DFT results

crystal; system; theory; remark; net energy change of the relaxed slab plus any departed species at rest, relative to the pristine slab and the free projectile [eV]
Br-passivated 2×1 Si(100) surface with each dimer atom capped by a single Br; one impact of a neutral 50 eV Ar atom, incident along the normal, aimed at a point 0.1 Å from the highest atom, which is Br, on a line that passes 0.10 Å from Br 2.1 Å above the top and 0.70 Å from Si at the top, slab at 0 K; r²SCAN; "not checked against measurements; one trajectory, not a mean"; 6.61